Simulation summary

At the DFT (r2SCAN) level, the V-Fe-Be compound V<sub>2</sub>FeBe<sub>3</sub> (P6<sub>3</sub>/mmc) shows a mass density of 4.91 g cm⁻³, a cohesive energy E<sub>c</sub> of 4.38 eV per atom and a D(E<sub>F</sub>) of 0.39 per eV per atom.

According to DFT (r2SCAN), the Na-Mg-Tl-Ga compound NaMg<sub>4</sub>TlGa<sub>2</sub> (I4/mcm) has a calculated VBM–CBM gap of 0.00 eV.

According to r2SCAN+rVV10, RbB2F7 (P1) has a mass density of 2.84 g cm⁻³, an E<sub>compound</sub> − E<sub>competing</sub> phases of 4 meV per atom and a cohesive energy E<sub>c</sub> of 5.14 eV per atom.

At the optB86b-vdW level, NH4OF5 (C2) shows a formation energy per atom of -1.32 eV per atom.

According to rev-vdW-DF2, cubic PbCsF<sub>3</sub> (Pm-3m) has a calculated VBM–CBM gap of 2.84 eV.

At the DD-r2SCANH with spin-orbit coupling level, the cesium lithium chloride CsLiCl<sub>2</sub> (P4/nmm) shows an excess of the smallest direct bandgap over the fundamental bandgap at the DD-r2SCANH level of 0.19 eV.

At the DFT (r2SCAN) level, the magnesium nickel antimonide MgNi<sub>2</sub>Sb (Fm-3m) shows a formation energy per atom of -0.20 eV per atom.

At the r2SCAN+rVV10, from the Fermi surface level, the strontium calcium palladium nitride SrCaPd<sub>2</sub>N<sub>2</sub> (Pmmm) shows an average plasma frequency ω<sub>p</sub> of 4.67 eV.

According to DFT (r2SCAN), α-BiB<sub>3</sub>O<sub>6</sub> has a modulus of rigidity of 32 GPa and a Young's modulus E of 79 GPa.

According to DFT (r2SCAN), the lanthanum bismuth selenide LaBiSe (I4/mmm) has a magnetic moment per atom of 0.00 Bohr magnetons per atom.

According to phonons alone in r2SCAN, at 300 K, LiPt2Cu (R-3m) has an electron mean free path λ at 300 K (r2SCAN) of 21.2 nm.

According to PBEsol, Reuss's bound at 300 K, the Tl-Pb compound Tl<sub>3</sub>Pb (Pm-3m) has a PBEsol-calculated K<sub>Reuss</sub> at 300 K of 36 GPa.

According to PBEsol with the coupling to phonons, the magnesium gallium nitride Mg<sub>3</sub>GaN (Pm-3m) has a linear specific heat coefficient of 4.64 mJ/(mol K²).

At the DD-r2SCANH with spin-orbit coupling level, Ge<sub>3</sub>B<sub>2</sub>O<sub>6</sub> (R-3c) shows an excess of the smallest direct bandgap over the fundamental bandgap at the DD-r2SCANH level of 0.09 eV.

At the r2SCAN+rVV10, for the best-conducting or the mean polarisation level, the calcium palladium phosphide CaPd<sub>2</sub>P<sub>2</sub> (I4/mmm) shows an energy of the lowest-lying plasmon mode for the most conducting or the mean polarization of 15.50 eV.

According to r2SCAN+rVV10, SrSbS<sub>2</sub>Cl (Pnma) has a dn_avg/dP of 29.40 10⁻³ per GPa, a stress-optical constant C<sub>max</sub> of 66.2 per TPa, a maximum acousto-optic figure of merit M<sub>2</sub> for longitudinal waves of 46.88 10⁻¹⁵ s³/kg and a largest Brillouin scattering figure of merit n⁷p²/ρv of 1969.9 10⁻⁹ m² s/kg.

At the r2SCAN+rVV10, for the best-conducting or the mean polarisation level, the Ca-Pt-Sn compound CaPtSn (Pnma) (remark: above a zero of ε1 at 2.36 eV that is too damped to count) shows an energy of the lowest-lying plasmon mode for the most conducting or the mean polarization of 13.11 eV.

According to DFT (r2SCAN), the iron palladium hydride FePdH<sub>2</sub> (P-4m2) has a mass density of 7.76 g cm⁻³, an E<sub>compound</sub> − E<sub>competing</sub> phases of 116 meV per atom, a cohesive energy E<sub>c</sub> of 3.30 eV per atom and a D(E<sub>F</sub>) of 0.21 per eV per atom.

According to r2SCAN+rVV10, Tl<sub>5</sub>S<sub>2</sub>I (I4/mcm) has a formation energy per atom of -0.48 eV per atom.

At the DFT (PBEsol) level, the magnesium boride Mg<sub>2</sub>B (Pnma) (wavelength: 250, thickness: 10) shows a minimum plasma energy over polarizations of 2.98 eV, a ratio of the second-largest to the largest principal plasma energy of 0.58, a reflectance R at λ = 250 nm of 67 %, a −Re(ε)/Im(ε) at a wavelength of 250 nm of 1.37, a CIELAB lightness of 82 and a CIELAB red–green component of 1.

According to r2SCAN+rVV10, the tantalum rhodium hydride Ta<sub>10</sub>Rh<sub>5</sub>H<sub>4</sub> (P4<sub>2</sub>/mnm) has a magnetic moment per atom of 0.00 Bohr magnetons per atom.

According to DFT (r2SCAN), the copper beryllium gallium sulfide CuBe<sub>2</sub>GaS<sub>4</sub> (I-42m) has a volume per atom of 16.4 Å³ per atom.

According to DFT (r2SCAN), the Mg-Ir compound Mg<sub>3</sub>Ir (P6<sub>3</sub>cm) has a mass density of 6.02 g cm⁻³, an E<sub>compound</sub> − E<sub>competing</sub> phases of -30 meV per atom, a cohesive energy E<sub>c</sub> of 3.41 eV per atom and a D(E<sub>F</sub>) of 0.34 per eV per atom.

At the DFT (PBEsol) level, the cadmium tantalum sulfide CdTaS<sub>2</sub> (P6<sub>3</sub>/mmc) shows a volume per atom of 19.8 Å³ per atom.

According to DFT (r2SCAN), NaLiCrO4 (Imma) has a formation energy per atom of -2.05 eV per atom.

At the DFT (r2SCAN) level, the Mg-Pt-Al compound MgPtAl (F-43m) shows a fraction of incident solar radiation absorbed by a flat surface of 23 %, a −Re(ε)/Im(ε) at a wavelength of 633 nm of 2.03, a reflectance R at λ = 633 nm of 83 %, a daylight transmittance at a film thickness of 10 nm of 37 %, a polarization contrast in reflectance at 633 nm of 0 points and a ratio of the second-largest to the largest principal plasma energy of 1.

According to r2SCAN+rVV10, the rubidium potassium thallium chloride Rb<sub>4</sub>K<sub>6</sub>Tl<sub>5</sub>Cl<sub>15</sub> (P4/mmm) has a magnetic moment per atom of 0.00 Bohr magnetons per atom.

At the DFT (r2SCAN) level, the indium aluminum oxide InAlO<sub>3</sub> (R3m) shows an optical dielectric constant of 3.67, a lowest optical phonon frequency of 188 cm-1, a highest optical phonon frequency for q → 0 including the nonanalytic term of 769 cm-1 and a total bandwidth of hyperbolic dispersion of 255 cm-1.

At the DFT (r2SCAN) level, AgWO3(OH)·H2O (P21) shows a magnetic moment per atom of 0.00 Bohr magnetons per atom.

According to r2SCAN+rVV10, AgC<sub>2</sub>O<sub>2</sub> (C2/m) has a frequency of the lowest-lying optic mode at the zone centre of 45 cm-1 and a highest optical phonon frequency for q → 0 including the nonanalytic term of 1804 cm-1.

According to r2SCAN+rVV10, KCs<sub>2</sub>SbBr<sub>6</sub> (Fm-3m) has a volume per atom of 39.6 Å³ per atom.

At the DFT (r2SCAN) level, the lithium lutetium hafnium telluride LiLuHfTe<sub>4</sub> (P2/m) shows a mass density of 6.90 g cm⁻³, an E<sub>compound</sub> − E<sub>competing</sub> phases of 23 meV per atom and a cohesive energy E<sub>c</sub> of 4.29 eV per atom.